Calculated properties

Q: What does r2SCAN+rVV10 give for amorphous Al59La41 oxide (remark: a learned potential made the glass; this method failed its lab check; its conductivities tend to be low)?
A: The Allen-Feldman thermal conductivity (100 K) is 0.393 W/(m K), the Allen-Feldman thermal conductivity (150 K) is 0.557 W/(m K), the Allen-Feldman thermal conductivity (200 K) is 0.676 W/(m K), the Allen-Feldman thermal conductivity (250 K) is 0.761 W/(m K), the Allen-Feldman thermal conductivity (400 K) is 0.898 W/(m K) and the Allen-Feldman thermal conductivity (500 K) is 0.941 W/(m K).

Task: estimate the r2SCAN+rVV10 result for non-crystalline Zn0.31Al0.3In0.26Ga0.13O1.34 (remark: a learned potential made the glass; this method failed its lab check; its conductivities tend to be low).
Answer: Allen-Feldman thermal conductivity (100 K) 0.423 W/(m K), Allen-Feldman thermal conductivity (150 K) 0.569 W/(m K), Allen-Feldman thermal conductivity (200 K) 0.673 W/(m K), Allen-Feldman thermal conductivity (250 K) 0.745 W/(m K), Allen-Feldman thermal conductivity (400 K) 0.861 W/(m K) and Allen-Feldman thermal conductivity (500 K) 0.897 W/(m K)

Q: What does r2SCAN+rVV10 give for amorphous Sb39Te61 (remark: a learned potential made the glass; this method failed its lab check; its conductivities tend to be low)?
A: The Allen-Feldman thermal conductivity (100 K) is 0.151 W/(m K), the Allen-Feldman thermal conductivity (150 K) is 0.157 W/(m K), the Allen-Feldman thermal conductivity (200 K) is 0.160 W/(m K), the Allen-Feldman thermal conductivity (250 K) is 0.161 W/(m K), the Allen-Feldman thermal conductivity (400 K) is 0.162 W/(m K) and the Allen-Feldman thermal conductivity (500 K) is 0.162 W/(m K).

Task: estimate the r2SCAN+rVV10 result for non-crystalline Hf0.55Ti0.45O2 (remark: a learned potential made the glass; this method failed its lab check; its conductivities tend to be low).
Answer: Allen-Feldman thermal conductivity (600 K) 1.08 W/(m K)

Q: What does r2SCAN+rVV10 give for non-crystalline Zr0.5Al0.28Hf0.16Nb0.06O1.89 (remark: a learned potential made the glass; this method failed its lab check; its conductivities tend to be low)?
A: The Allen-Feldman thermal conductivity (100 K) is 0.460 W/(m K), the Allen-Feldman thermal conductivity (150 K) is 0.671 W/(m K), the Allen-Feldman thermal conductivity (200 K) is 0.829 W/(m K), the Allen-Feldman thermal conductivity (250 K) is 0.944 W/(m K), the Allen-Feldman thermal conductivity (400 K) is 1.13 W/(m K) and the Allen-Feldman thermal conductivity (500 K) is 1.19 W/(m K).

Q: What does r2SCAN+rVV10 give for amorphous In52Sn36Ge12 oxide (remark: a learned potential made the glass; this method failed its lab check; its conductivities tend to be low)?
A: The Allen-Feldman thermal conductivity (100 K) is 0.424 W/(m K), the Allen-Feldman thermal conductivity (150 K) is 0.558 W/(m K), the Allen-Feldman thermal conductivity (200 K) is 0.652 W/(m K), the Allen-Feldman thermal conductivity (250 K) is 0.718 W/(m K), the Allen-Feldman thermal conductivity (400 K) is 0.820 W/(m K) and the Allen-Feldman thermal conductivity (500 K) is 0.851 W/(m K).

Task: estimate the r2SCAN+rVV10 result for non-crystalline Hf0.83W0.17O2.17 (remark: a learned potential made the glass; this method failed its lab check; its conductivities tend to be low).
Answer: Allen-Feldman thermal conductivity (100 K) 0.355 W/(m K), Allen-Feldman thermal conductivity (150 K) 0.479 W/(m K), Allen-Feldman thermal conductivity (200 K) 0.576 W/(m K), Allen-Feldman thermal conductivity (250 K) 0.649 W/(m K), Allen-Feldman thermal conductivity (400 K) 0.774 W/(m K) and Allen-Feldman thermal conductivity (500 K) 0.814 W/(m K)

Q: What does r2SCAN+rVV10 give for non-crystalline Ti0.48Lu0.4Zr0.12O1.8 (remark: a learned potential made the glass; this method failed its lab check; its conductivities tend to be low)?
A: The Allen-Feldman thermal conductivity (100 K) is 0.391 W/(m K), the Allen-Feldman thermal conductivity (150 K) is 0.562 W/(m K), the Allen-Feldman thermal conductivity (200 K) is 0.692 W/(m K), the Allen-Feldman thermal conductivity (250 K) is 0.788 W/(m K), the Allen-Feldman thermal conductivity (400 K) is 0.943 W/(m K) and the Allen-Feldman thermal conductivity (500 K) is 0.991 W/(m K).

Task: estimate the r2SCAN+rVV10 result for amorphous Si8Te52S40 (remark: a learned potential made the glass; this method failed its lab check; its conductivities tend to be low).
Answer: Allen-Feldman thermal conductivity (600 K) 0.139 W/(m K)

Task: estimate the r2SCAN+rVV10 result for amorphous Al75Hf10Zr10Si5 oxide (remark: a learned potential made the glass; this method failed its lab check; its conductivities tend to be low).
Answer: Allen-Feldman thermal conductivity (600 K) 1.40 W/(m K)

Q: What does r2SCAN+rVV10 give for non-crystalline In0.59Al0.32Zn0.09O1.46 (remark: a learned potential made the glass; this method failed its lab check; its conductivities tend to be low)?
A: The Allen-Feldman thermal conductivity (600 K) is 0.886 W/(m K).

Task: estimate the r2SCAN+rVV10 result for non-crystalline Hf0.35Ti0.35Zr0.3O2 (remark: a learned potential made the glass; this method failed its lab check; its conductivities tend to be low).
Answer: Allen-Feldman thermal conductivity (600 K) 1.10 W/(m K)

Task: estimate the r2SCAN+rVV10 result for non-crystalline Se0.57Ge0.31S0.12 (remark: a learned potential made the glass; this method failed its lab check; its conductivities tend to be low).
Answer: Allen-Feldman thermal conductivity (100 K) 0.135 W/(m K), Allen-Feldman thermal conductivity (150 K) 0.145 W/(m K), Allen-Feldman thermal conductivity (200 K) 0.149 W/(m K), Allen-Feldman thermal conductivity (250 K) 0.152 W/(m K), Allen-Feldman thermal conductivity (400 K) 0.155 W/(m K) and Allen-Feldman thermal conductivity (500 K) 0.155 W/(m K)

Task: estimate the r2SCAN+rVV10 result for non-crystalline Pb0.5Bi0.3Ba0.2O1.15 (remark: a learned potential made the glass; this method failed its lab check; its conductivities tend to be low).
Answer: Allen-Feldman thermal conductivity (100 K) 0.205 W/(m K), Allen-Feldman thermal conductivity (150 K) 0.253 W/(m K), Allen-Feldman thermal conductivity (200 K) 0.288 W/(m K), Allen-Feldman thermal conductivity (250 K) 0.311 W/(m K), Allen-Feldman thermal conductivity (400 K) 0.346 W/(m K) and Allen-Feldman thermal conductivity (500 K) 0.356 W/(m K)

Task: estimate the r2SCAN+rVV10 result for non-crystalline S0.81Ge0.12As0.07 (remark: a learned potential made the glass; this method failed its lab check; its conductivities tend to be low).
Answer: Allen-Feldman thermal conductivity (100 K) 0.143 W/(m K), Allen-Feldman thermal conductivity (150 K) 0.155 W/(m K), Allen-Feldman thermal conductivity (200 K) 0.161 W/(m K), Allen-Feldman thermal conductivity (250 K) 0.165 W/(m K), Allen-Feldman thermal conductivity (400 K) 0.169 W/(m K) and Allen-Feldman thermal conductivity (500 K) 0.170 W/(m K)

Task: estimate the r2SCAN+rVV10 result for non-crystalline Ta0.52Ga0.26Bi0.22O2.02 (remark: a learned potential made the glass; this method failed its lab check; its conductivities tend to be low).
Answer: Allen-Feldman thermal conductivity (100 K) 0.323 W/(m K), Allen-Feldman thermal conductivity (150 K) 0.431 W/(m K), Allen-Feldman thermal conductivity (200 K) 0.509 W/(m K), Allen-Feldman thermal conductivity (250 K) 0.567 W/(m K), Allen-Feldman thermal conductivity (400 K) 0.665 W/(m K) and Allen-Feldman thermal conductivity (500 K) 0.697 W/(m K)